Simulation summary

Ba3Lu4O9 (R3) | G0W0 from r2SCAN | computed least direct gap by G0W0, before the exciton: 5.54 eV
beta-Al2TiO5 (Cmcm) | G0W0 from r2SCAN | computed least direct gap by G0W0, before the exciton: 5.96 eV